Calculated properties

According to r2SCAN+rVV10, Sb-doped layered hexagonal GaN (16.7% of cation sites, layers held flat) (no applied stress, one SQS realization with cell contents Ga₄₀Sb₈N₄₈) has an effective coordination number of Ga of 3.4, a mean bond length of Ga of 1.923 Å, an effective coordination number of Sb of 3.3, a mean bond length of Sb of 2.088 Å, an effective coordination number of N of 3.3 and a mean bond length of N of 1.940 Å.
At the binary-encounter-Bethe (BEB) theory on G0W0 levels//ωB97X-D3(BJ) level, gaseous BMe2(NiPr2) (name: (diisopropylamino)dimethylborane) (remark: this method missed its lab check) shows a peak total electron-impact ionization cross section of 28.6 Å².
At the HSE06-D3(BJ)//r2SCAN+rVV10 level, the etch step *Al + *OH + HI(g) → *Al-I + H2O(g) (HI turning OH into H2O) on hydroxylated α-Al2O3(0001), with 5.1 terminal OH and 5.1 bridging OH per nm² (1.37 nm² cell) (remark: not checked against measurements; a higher saddle may lie on the way; the saddle covers only a later part of the step; the saddle covers only part of the step; the saddle may be that of another motion) shows a reverse barrier (from the adsorbed products) of 0.26 eV.
At the HSE06 ΔSCF on r2SCAN geometries level, Si on B's site next to a vacancy of N in h-BN [P63/mmc] (at the measured lattice, charge -2, atom: N with 2 B at 1.42 Å and 1 Si at 1.96 Å, 2.0 Å from the defect) (remark: such values missed their lab check) shows a core-level N 1s binding-energy shift (relative to the perfect crystal) of -3.14 eV.
At the r2SCAN + T-matrix and Boltzmann transport level, Cu on Zn's site in wurtzite ZnO [P63mc] (charge +1, 2 unpaired electrons, no free-carrier scattering, 1e20 defects/cm³) (remark: this method missed its lab check on dopants that give free carriers; the defect's scattering is probably a little low; leaves out scattering by the defect's spin or reorientation; the change in the bonds probably reaches beyond the atoms calculated; sensitive to a small gap between the defect's levels) shows a mean phonon-defect scattering rate from the force-constant change alone (1.5 THz) of 3.0 ns⁻¹, a mean phonon-defect scattering rate from the force-constant change alone (2 THz) of 11 ns⁻¹, a mean phonon-defect scattering rate from the force-constant change alone (3 THz) of 26 ns⁻¹ and a mean phonon-defect scattering rate from the force-constant change alone (4 THz) of 20 ns⁻¹.
According to r2SCAN+rVV10, a free-standing (101) film of 10 cation layers cut from polar orthorhombic (Pca21) HfO2 (polar axis c, bare) (remark: not checked against measurements; includes the effect of the field from its faces' net charge; it may have no barrier to the lower form; only metastable) has an excess stress per face along the cell's 5.01 Å edge (positive if tensile) of -3.30 N/m, an excess stress per face perpendicular to the cell's 5.01 Å edge (positive if tensile) of 2.66 N/m and a magnitude of the shear excess stress per face along the cell's 5.01 Å edge of 0.11 N/m.
At the optB88-vdW//rev-vdW-DF2 level, RuO4 adsorbed on Ru(0001) precovered with 5.9 CH3 per nm² (1.02 nm² cell) (remark: the same calculation in rev-vdW-DF2 missed its lab check on clean surfaces; an adsorbed state may be short-lived; it may split as it lands; a ligand has nearly left the adsorbed molecule) shows a change in adsorption energy from the clean surface (positive if weaker) of 0.70 eV.
At the HSE06 ΔSCF on r2SCAN geometries level, the metal atom (of those within 4 Å) whose 1s level changes most at an O vacancy (charge +2) in amorphous indium gallium zinc oxide with an atomic ratio of In:Ga:Zn = 1:2:1 (remark: not checked against measurements; a learned potential made the glass; without the cell's charged background, about 0.2 eV higher per unit of positive charge; some sites aren't minima in HSE06; some sites include a lasting rearrangement of the glass) shows a core-level In 3d binding-energy shift (relative to its element's mean in the defect-free film, lowest of 6 sites where that is In) of -0.15 eV and a core-level In 3d binding-energy shift (relative to its element's mean in the defect-free film, highest of 6 sites where that is In) of 1.14 eV.
At the ωB97M-V/SMD//B3LYP-D4 level, the fifth transition state in the aqueous oxidation of the Ge-Si bond of Ge(OH)3-SiH3 (a cluster model of SiGe) by H2O2 with F⁻ (3 further explicit waters, etchant at 1 mol/L, its parts already together, multistep oxidation; at this point: Ge-O forms, O-O breaks and H transfer) shows an intrinsic atomic orbital charge on the central Ge of 0.93 e, an intrinsic atomic orbital charge on the leaving Si of 1.02 e and a Ge-O Wiberg bond order (forming bond) of 0.32.
At the r2SCAN+rVV10 level, the reaction N-H* + N-Ti(NH2)3* → (N)2Ti(NH2)2* + NH3 (condensation; following N-H* + TiCl4 → N-TiCl3* + HCl and then N-TiCl3* + NH3 → N-TiCl2(NH2)* + HCl and then N-TiCl2(NH2)* + NH3 → N-TiCl(NH2)2* + HCl and then N-TiCl(NH2)2* + NH3 → N-Ti(NH2)3* + HCl; the grafted Ti is bonded to one NH and one NH2 of the surface) on (10-10) surface of AlN with one NH₂ group on each outermost aluminum atom and one hydrogen atom on each outermost nitrogen atom (simulation box cross-sectional area: 0.93 nm2) (remark: not checked against measurements) shows a reaction energy (to the separated products) of 0.76 eV, a reaction energy (to the separated products, at the best site found) of -0.20 eV, a reaction energy (to the adsorbed products, before desorption) of -0.13 eV and a desorption energy of the gaseous product of 0.89 eV.
According to HSE06, a substitutional Ba atom in Si-I (charge state +1, 1 unpaired electron, off-center Ba) (remark: from a small supercell, whose images affect the defect strongly; rough, as an atom is too loosely held to be harmonic) has a stretching force constant between Ba and Si (the nearest Si among the neighbors of Ba and of its starting site) of 4.2 eV/Å², a stretching force constant between Ba and Si (the 2nd nearest Si among the neighbors of Ba and of its starting site) of 3.7 eV/Å², a stretching force constant between Ba and Si (the 3rd nearest Si among the neighbors of Ba and of its starting site) of 3.7 eV/Å², a stretching force constant between Ba and Si (the 4th nearest Si among the neighbors of Ba and of its starting site) of 3.2 eV/Å² and a stretching force constant between Ba and Si (the 5th to 6th nearest Si among the neighbors of Ba and of its starting site) of 2.0 eV/Å².
According to r2SCAN-D4/SMD//B3LYP-D4, Si-Ge bond breaking by acid hydrolysis (H₃O⁺, aqueous) in the SiH(OH)₂-GeH₃ cluster model of SiGe (microsolvated by 3 additional H2O, c(etchant) = 1 mol/L, direct path without an adduct) (remark: this method missed its lab check; probably too high, as the hydronium must stay beside the bond; ωB97M-V's barriers for Ge and SiGe are far above those from measured etch rates) has a Gibbs energy barrier at 25 °C (largest rise from the reactants or any minimum reached first) of 114.6 kJ/mol and a log10 of the Eyring rate per bond in s⁻¹ (25 °C, 1 mol/L of etchant) of -7.3.
At the transition-state theory on r2SCAN+rVV10 level, the reaction S-S + HCl → S-Cl + H-S of one molecule with one S-S bond in non-crystalline GeS₂ (at one 2.06 Å bond picked for a low product, with the attacked S bonded to 1 S and 1 Ge, and the leaving S to 1 S and 1 Ge at an angle of 114° to the bond) (remark: not checked against measurements; a learned potential made the glass; no tunnelling or back reaction) shows a log10 of the prefactor in s⁻¹ (including the zero-point term, 900 °C) of 11.5.
At the r2SCAN on HSE06 geometries level, the P–vacancy pair in Ge-I (at the measured lattice, charge 0, spin 1/2, about Cs symmetry, nucleus: P with 3 Ge at 2.38 Å, part of the defect, 3.75 Å from the atom with the most spin) (remark: probably depends on the cell's size; sensitive to the k-mesh) shows a net spin on the atom (in its Voronoi cell) of 0.005 electrons.
At the r2SCAN+rVV10 level, indium-doped TiO₂ anatase (2 In in place of titanium and 1 vacant oxygen site in 24 formula units) (Pm-symmetry configuration, lowest in energy of those found, stress σ = 0) (remark: not checked against measurements) shows a shortest lattice constant of 3.775 Å, a middle lattice constant of 3.780 Å, a longest lattice constant of 9.737 Å, a volume per formula unit of 34.73 Å³ and a largest displacement from an ideal site of 0.58 Å.
According to r2SCAN + transition-state theory with a kT/h prefactor, silicon dangling bond with two Si neighbors and one O neighbor, near the interface between Si(001) and HfSiO₄ (0.7 Å into the Si from interface 1, the upper (001) face of Si against HfSiO4, total charge -1, reaction: Si-H → H in one of that atom's back bonds) (remark: one path at one site in one model; a carrier stays in the bands, so the reacting atoms have another charge; the same calculation in HSE06 missed its lab check) has a log10 of the zero-point-corrected forward rate per second (at 125 °C) of -11.1 and a log10 of the zero-point-corrected forward rate per second (at 400 °C) of -1.0.
According to rev-vdW-DF2, an ordered monolayer of the thiol C12H26S (R-SH → RS* + ½ H2, R = dodecyl) on bare Ni(111) (5.5 molecules per nm², 2 per cell) (remark: not checked against measurements; not fully relaxed) has a reaction energy per molecule (from the uncoated surface and the gas, negative if favourable) of -2.62 eV and a reaction energy per area (from the uncoated surface and the gas, negative if favourable) of -14.4 eV/nm².
At the r2SCAN+rVV10 level, a single bismuth adatom on a bare MgO(100) surface (remark: this method missed its lab check on barriers; assumes that the spin changes freely along the path) shows a hopping diffusion barrier in the easiest direction of 0.079 eV.
According to r2SCAN ΔSCF on r2SCAN+rVV10 geometries, a C atom (bonded to 2 H and 2 C; one of 5 alike) of intact adsorbed (1,5-cyclooctadiene)(ethylcyclopentadienyl)iridium on bare (111)-oriented iridium surface (surface coverage 0.63 nm⁻²) (remark: not checked against measurements; partly dissociated, with a bond stretched by over 18%) has a core-level C 1s binding-energy shift (relative to C bonded to 2 H and 2 C in gaseous Ir(EtCp)(cod), a mean over 5 such atoms, after adding the adsorbate-free surface's work function) of -0.35 eV, an initial-state part of the C 1s shift (relative to C bonded to 2 H and 2 C in gaseous Ir(EtCp)(cod), a mean over 5 such atoms, after adding the adsorbate-free surface's work function) of 1.79 eV and a final-state (screening) part of the C 1s shift (relative to C bonded to 2 H and 2 C in gaseous Ir(EtCp)(cod), a mean over 5 such atoms, after adding the adsorbate-free surface's work function) of -2.14 eV.
According to PBEsol ΔSCF on r2SCAN geometries, an Al atom (bonded to 4 O at 1.73 to 1.98 Å; 2.1 Å from the defect's centre; 3.6 Å into the amorphous Al2O3 from the electrode's outer plane) at an O vacancy (2.1 Å into the amorphous Al2O3 from the electrode's outer plane) in a stack of amorphous Al₂O₃ capacitor with TiN(001) electrodes and 5.2 excess O atoms per nm² (remark: atoms' shifts narrowly missed their lab check; one small model of the interface; the stack has a lower, rebuilt form; the oxide's binding energies are probably too high) has a core-level Al 2p binding energy (from the Fermi level, calibrated to one measured line) of 75.23 eV.
According to HSE06, Zr replacing Si next to Hf replacing Si in α-quartz SiO₂ [P3₂21, trigonal] (charge -1, spin 1/2, about C1 symmetry, nucleus: Si with 4 O at 1.58 to 1.63 Å, 5.16 Å from the atom with the most spin) (remark: a lower, rearranged state exists; the isotropic part lacks core polarization) has a principal ²⁹Si hyperfine value (smallest in size) of -9.80 MHz, a principal ²⁹Si hyperfine value (middle in size) of -9.89 MHz and a principal ²⁹Si hyperfine value (largest in size) of -12.0 MHz.
According to r2SCAN+rVV10, Pb-doped SrTiO₃ perovskite (6 Pb replacing Sr per 8 f.u.) (single quasirandom supercell with P4mm symmetry at zero stress) (remark: not checked against measurements) has an effective coordination number of Sr of 11.0, a largest displacement of Sr from its ideal site of 0.24 Å, a mean bond length of Ti of 1.925 Å, a shortest bond of Ti of 1.788 Å, an effective coordination number of Ti of 5.1 and a largest displacement of Ti from its ideal site of 0.27 Å.
At the r2SCAN+rVV10 level, the (210) surface of antipolar orthorhombic (Pbca) ZrO2 (long axis a, with water at a chemical potential of -1.5 eV from a free molecule's energy at 0 K, lowest termination found) (remark: not checked against measurements) shows a water coverage of 4.1 H2O per nm².
According to RPBE//rev-vdW-DF2, the reaction Ru(EtCp)2* → Ru(cyclo[C(CHCH3)CHCHCHCH])(EtCp)* + H* on Al-terminated RuAl(100) precovered with 13.6 H per nm² (slab area 1.61 × 10⁻¹⁴ cm² per cell) (remark: it binds differently on the clean surface) has an energy of the transition state less that on the clean surface, both relative to the gas of -0.47 eV.